Computed values

## alpha′-CoFe, uniaxial [001] strain of +0.8%
mTASK results
computed VBM–CBM gap: 0.00 eV
observed: unstrained CoFe (phase not stated): band gap = 0 eV (metallic, no gap)

## C₁₀H₇Sb₃ (P1̄)
HSE06+D3 results
computed Eg^dir: 1.478 eV